Simulation summary

H interstitial near the SiO2/4H-SiC(11-20) interface, host a-SiO2, depth from interface 1: 2.2 Å, bonded neighbors: 1 O at q = +1, 1 O at q = -1 by HSE06 (remark: one site in one model; a metastable level; the defect moves or rebonds away from this site; the H stays a proton, with its electrons on the stack's own atoms; its depth differs with its charge; this method missed its lab check; includes rebonding) -> vertical transition level for charge -1 to 0 above the VBM of 4H-SiC 0.94 eV, relaxation energy after the vertical transition from charge -1 to 0 1.11 eV, ΔQ (0/-1) 3.7 amu^½ Å
non-crystalline Ga-Zn oxide of metal composition Ga:Zn = 1:1, O atom (neighbours Ga at 1.87 Å (which has 4 O), Zn at 1.99 Å (4 O), Zn at 2.04 Å (4 O), Zn at 2.08 Å (4 O)), defect-free, melt-quenched sample 8 by r²SCAN (remark: not checked against measurements; a learned potential made the glass) -> O 1s binding energy shift without final-state effects, relative to the O average in the defect-free film 0.24 eV
the aqueous cleavage of the Si-O bond of SiF3-OSiH3 (a cluster model of SiO2) by H3PO4, 4 further explicit waters, etchant at 1 mol/L, associative path by B3LYP-D4/C-PCM (remark: this method missed its lab check) -> free energy rise between the two structures that determine the ωB97M-V barrier (25 °C) 40.7 kJ/mol
monoclinic HfO2(010) between Mo(110) electrodes with 5.6 more O per nm², added Mg atom (bonded to 7 O at 2.02 to 2.48 Å; 3.2 Å into the monoclinic HfO2(010) from the electrode's outer plane) at Mg on Hf's site (3.2 Å into the monoclinic HfO2(010) from the electrode's outer plane) in a stack by r²SCAN (remark: one small model of the interface) -> ground-state atoms-in-molecules (AIM) charge on Mg 1.77 e, number of electrons gained by the core-ionized atom in bands within ~1 eV of EF 0.02
BH2OC(CH3)(CHC(CH3)(O))(a) → BHOC(CH3)(CHC(CH3)(O))(a) + H(a) on iridium(100) by rev-vdW-DF2 (remark: not checked against measurements; a bond is so stretched that an adsorbate may be little more than its pieces; a lower, chelated state may have been missed) -> energy change of the surface reaction, each species adsorbed on its own -0.57 eV
(101)-oriented alpha-cristobalite SiO2 with 4.9 Q3 Si-OH surface sites per nm², band of the Si-O stretch of OH bonded to Hf and Si (one mode per cell) at the reacting site before the step O-HfI3* + H2O → O-HfI2(OH)* + HI (earlier: HfI4 binds at O-H and loses I as HI), A_cell = 1.6 nm² by rev-vdW-DF2 (remark: not checked against measurements; less sure, as it couples to atoms that were held) -> infrared intensity per cell for polarization perpendicular to the surface 41 km/mol
an O vacancy near the interface of amorphous La2O3 on amorphous SiO2, 1.2 Å into the amorphous SiO2 from interface 1, total charge +1, reaction: Si-H-Si → Si-Si + H on a nearby anion by r2SCAN + harmonic transition-state theory (remark: one path at one site in one model; an end point may not be fully relaxed; the path dips below its end; the products have a lower arrangement; only H's modes are counted; no tunnelling; not checked against measurements) -> kH/kD for the reverse reaction at 125 °C 3.4, kH/kD for the reverse reaction at 400 °C 2.1
hydrolytic Si–N scission by the acid H3O⁺(aq) in a Si(NH2)2(OH)-NHSiH3 cluster representing silicon nitride, 2 additional explicit H₂O, etchant at 1 mol L⁻¹, associative reaction path by ωB97M-V/SMD//B3LYP-D4 (remark: this method missed its lab check) -> relative electronic energy of the pre-reactive complex (separated reactants set to zero) -92.4 kJ/mol, electronic energy of the first transition state (Si-O bond formation) relative to the separated reactants -78.1 kJ/mol, electronic energy ΔE of the first intermediate (an adduct) with the separated reactants as zero -99.0 kJ/mol, TS2 electronic energy (3 × H transfer, vs. free reactants) -82.0 kJ/mol, electronic energy ΔE of intermediate 2 (adduct) referenced to the free reactants -158.4 kJ/mol, electronic energy of TS3 (Si–O bond formation) relative to separated reactants -118.3 kJ/mol
CHCHCCCHCHCC adsorbed on Rh(100) by rev-vdW-DF2 (remark: this method missed its lab check) -> ΔE_form (ref. CH4(g) and H2(g)) 7.54 eV
monoclinic HfO2 in P2_1/c, complex formed by an Al dopant on a Hf site and a S dopant on an O site (AlHf–SO), charge 0, spin 1/2, on the O site with 3 Hf at a mean 2.08 Å, about C1 symmetry, nucleus: O with 3 Hf at 2.05 to 2.14 Å, 2.67 Å from the atom with the most spin by PBEsol on HSE06 geometries (remark: this charge is never the stable one) -> a_iso(¹⁷O) -8.07 MHz, ¹⁷O anisotropic HFCC A_aniso (A∥ = A_iso + 2A_aniso) -9.62 MHz, ¹⁷O CQ 1.70 MHz, spin density integrated over the atom's Voronoi cell 0.062 electrons
Al7BN8 in Cm, Gd on Al's site, an ordered alloy, on the 4b site with 4 N neighbours at a mean 1.90 Å by HSE06 (remark: this charge state isn't settled) -> nearest-neighbour Gd–N distance, charge state +4 2.15 Å, magnitude of the Gd displacement from its lattice site for defect charge +4 0.98 Å, nearest-neighbour Gd–N distance, charge state +3 2.15 Å, magnitude of the Gd displacement from its lattice site for defect charge +3 0.93 Å
single Ga adatom supported on a WSe2 monolayer sheet by r2SCAN+rVV10 -> shortest adatom–Se bond length at the global-minimum site 2.74 Å, elevation above the unadsorbed surface's outermost atom at the energetically lowest site 2.15 Å, q_Bader at the most stable adsorption site 0.41 e, unsigned Hirshfeld spin moment of the adatom in its ground-state adsorption site 0.30 μB
the reaction Si2H6* → SiH3SiH2* + H* on Si-terminated NiSi2(111) precovered with 9.5 Cl per nm², 1.15 nm² cell by harmonic transition-state theory on r2SCAN+rVV10//rev-vdW-DF2 (remark: the same calculation in rev-vdW-DF2 missed its lab check on clean surfaces' barriers; the surface itself rearranges; the layer rearranges into a higher form than its reference, and a lower one may exist) -> log10 kf(200 °C) in s⁻¹ -5.4, log10 kf(300 °C) in s⁻¹ -2.4, log10 kf(400 °C) in s⁻¹ -0.4, log10 of the reverse rate constant in s⁻¹ at 300 °C, per site at unit coverages 4.8, log₁₀ of the reaction probability per gas-surface collision at 300 °C, without blocking by the layer -15.3
N-terminated rock-salt TaN(111) / CsCl-type NiAl(110) junction, sequence from the lowest layer up, 11:8 near-coincidence of surface cells, strains within 1.8%, 8° rotation between one crystal's close-packed rows and the next's by PBEsol (remark: the same calculation in r2SCAN missed its lab check; an idealized interface; a layer is distorted or partly rebuilt; this functional has a lower form; counted to the lower form of the bare face) -> NiAl-on-TaN work of adhesion 0.98 J/m²
hydroxylated α-Al2O3(0001), with 15.3 bridging OH per nm², C atom (in a molecule with no bond to the surface; bonded to 2 H and 2 C) of intact adsorbed (3-aminopropyl)triethoxysilane, coverage 0.73 per nm² by r2SCAN ΔSCF on r2SCAN+rVV10 geometries (remark: its lab check passed, but had no case like this) -> EB(C 1s) (adsorbate-free surface E_vac = 0, calibrated to one experimental line) 290.02 eV
TiN(100) slab, bare before N was replaced by 3 F at 1.4 per nm², recoil ejection of TiF from the surface, outward-normal kick to the whole TiF group, 4 Ti-N and 1 Ti-F bonds to the surface, Ti 1.79 Å below the highest atom, 0.71 nm² cell, 0 K by r2SCAN molecular dynamics (remark: not checked against measurements) -> residual outward E_trans of escaped TiF (est., E_recoil = 8.397 eV) 0.51 eV, residual outward E_trans of escaped TiF (est., E_recoil = 10.31 eV) 2.46 eV
single niobium adatom supported on monolayer SnS2 in the 1T phase, including reactions with the surface by HSE06+D3(BJ)//r2SCAN+rVV10 (remark: the same calculation in r2SCAN+rVV10 missed its lab check; it reacts with the surface, and a lower structure may well be missing) -> single-atom adsorption strength relative to the gas-phase atom (higher = more strongly bound) 5.89 eV
monoclinic ZrO2 in P21/c, Ir on Zr's site, charge +2, spin 3/2, about C1 symmetry, nucleus: Zr with 7 O at 2.04 to 2.25 Å, 3.23 Å from the atom with the most spin by PBEsol on HSE06 geometries -> spin density integrated over the atom's Voronoi cell 0.004 electrons
hydroxylated bixbyite In2O3(111) surface with a bridging OH density of 3.4 nm⁻², reaction O-In(acac)2* + H2O → O-In(OH)(acac)* + Hacac (co-reactant's ligand exchange; following O-H* + In(acac)3 → O-In(acac)2* + Hacac; the grafted In is bonded to one O and one OH of the surface), lateral cell area of 1.78 nm² by r2SCAN+rVV10 -> In–O distance for the bond formed in the reaction, in the product 2.05 Å
reactant complex of the gas-phase oxygen transfer WCp2 + N2O → WOCp2 + N2, spin multiplicity 3 by ωB97X-D3(BJ) -> entropy with respect to the infinitely separated reactants (298 K, 1 bar) -114.9 J/(mol K), Hirshfeld charge of the first reactant fragment -0.01 e, fragment spin population of reactant 1 1.99
gaseous Pt(vtms)(CO)2⁻, doublet, anion of: dicarbonyl(vinyltrimethylsilane)platinum by ωB97X-D3(BJ) -> stockholder (Hirshfeld) charge on Pt 0.11 e, Hirshfeld charge on the vinyltrimethylsilane ligand -0.50 e, q_Hirshfeld per CO ligand -0.30 e, Hirshfeld spin population ρ_spin(Pt) 0.20, Hirshfeld spin population on the vinyltrimethylsilane ligand 0.14, sum of the C and O Hirshfeld spin populations in each carbonyl ligand 0.32
interstitial O near the interface of SiO2 on Si0.5Ge0.5(001) strained to Si, 0.8 Å into the Si0.5Ge0.5 from interface 2, bonded to 2 Si at charge 0, bonded to 2 Si at charge -2 by HSE06 (remark: one site in one model; the defect moves or rebonds away from this site) -> net spin polarization N↑ − N↓ in charge state 0 0.00 μB, shortest bond length of the O atom, to Si, charge state 0 1.622 Å, IAO-based partial atomic charge on O at total charge 0 -0.90 e
thermal ALD of Ni2Al3 on Al-terminated Ni2Al3(10-11) from Ni(Me-amd)2, then AlCl3, then H2, doses: 10 Pa for 2 s then 100 Pa for 10 s then 100 Pa for 10 s, with 5 s purges, Me-amd: N,N'-dimethylacetamidinate by a mean-field microkinetic model on optB88-vdW//rev-vdW-DF2 (worse than guessing on published processes) (remark: this model missed its lab check; growth from the precursor alone may be false; the precursor already loosens a ligand as it lands; the model has no sink for the precursor's carbon, so any that stays limits growth; saturation is unsure, as dense layers rebuild the surface; no growth of Ni2Al3, with solid AlN favoured; that may be false, as this functional puts deposition too far uphill) -> net Al loading per cycle at T = 400 °C 0.021 atoms/nm², net Ni loading per cycle at T = 400 °C 0.00 atoms/nm²
Si-terminated tetragonal MoSi2(112) with subsurface interstitial N, 1.2 N nm⁻², minimum-energy subsurface site no deeper than 2.15 Å by rev-vdW-DF2 -> closest nitrogen–molybdenum contact distance 2.22 Å